Computed values

compound & space group & system & method & calculated band gap [eV] & measured \\
\hline
zinc-blende GaP & F-43m & -2% biaxial strain in the (110) plane & PBEsol0 & 2.5 & unstrained GaP (F-43m): band gap = 2.2 eV \\